Simulation summary

* Ir8Te9S3 (P1): r2SCAN enthalpy of mixing ΔH_mix from the Pbcn end members Ir2S3 and Ir2Te3 93.20 meV per atom